DFT results

1. Pd3PtNi6 intermetallic (Pm, monoclinic): PBEsol volume 12 Å³/atom
2. Cd4Zn3S6Se (R3m, rhombohedral), neutral Cd-site vacancy (V_Cd) (site 2 of 4), 42-atom cell: r2SCAN (remark: doubtful: the moment doesn't fit the electron count, so bands are partly filled on this k-mesh) net spin moment of the cell 0.501 μB, largest spin moment on one atom 0.109 μB
3. Mg2SiO4 (Cmc2_1, orthorhombic), Mn atom occupying a Si lattice site (Mn_Si), 1 in 6: HSEsol computed widest gap near the Fermi level 3.783 eV, computed gap between filled and empty levels 3.783 eV, net spin moment of the cell 3 μB, largest spin moment on one atom 2.662 μB [lab value: undoped Mg2SiO4 (forsterite, Pnma): band gap = 8.7 eV (300 K, normal-incidence specular reflectance)]
4. Ga4SeSTe4 (Cm, monoclinic): r2SCAN formation energy -0.5 eV/atom
5. Ti6NiAs2 (titanium nickel arsenide), thin (10-10)-oriented layer, about 12 Å thick (on the ordered crystal's own axes), with Hf for the outermost Ti: PBEsol (remark: doubtful) magnetic moment 0.1 μB/atom
6. VW2B2 (vanadium tungsten boride) (P4/mbm, tetragonal), Sn atom occupying a vanadium lattice site (Sn_V), 1 in 6: PBEsol density of states within about 0.4 eV of the Fermi level 0.436 states/eV per atom
7. LaYInGa intermetallic (P4mm, tetragonal), (110) surface plane, 7.8 Å film: r2SCAN density of states within about 0.2 eV of the Fermi level 1.086 states/eV per atom
8. NbGe2 (niobium germanide) (P6_422, hexagonal), (0001) surface plane, 6.8 Å film: r2SCAN surface energy 1.9 J/m2
9. Au2AgInSb (gold silver indium antimonide) (P3m1, trigonal), (11-20) surface plane, 8.6 Å film: LDA work function 4.7 eV
10. V4NiGa intermetallic (Cmmm, orthorhombic), (010) surface plane, 6.2 Å film: PBEsol work function 5.3 eV
11. Ca2Pt3NiSi4 (calcium platinum nickel silicide) (P-4m2, tetragonal), neutral Si-site vacancy (V_Si) (site 2 of 3), 30-atom cell: PBEsol density of states within about 0.4 eV of the Fermi level 0.533 states/eV per atom
12. Ag2HgGeS2Se2 (C2, monoclinic), Al atom occupying a Hg lattice site (Al_Hg), 1 in 4: r2SCAN (remark: doubtful) net spin moment of the cell 0.222 μB, largest spin moment on one atom 0.021 μB